With TASK, we obtain for near-interface V_N, Si3N4 on the polar faces of GaN (Si3N4/GaN interface 1, gallium-polar (0001) orientation of the GaN, 1.4 Å into the GaN) (remark: one site in one model; shallow levels aren't counted; a lower state of another sort isn't counted) an equilibrium charge state with E_F = E_VBM of GaN of 1 e and a q (E_F at GaN CBM) of -1 e.
With HISS, we obtain for missing N atom near the interface of a SiO2 film on GaN(1-100) (1.8 Å from the interface 2 plane, in GaN, coordinated to 4 Ga) (remark: one site in one model; shallow levels aren't counted; the defect moves or rebonds away from this site; a charge may be bound only by the small cell) an equilibrium charge state with E_F = E_VBM of GaN of 3 e.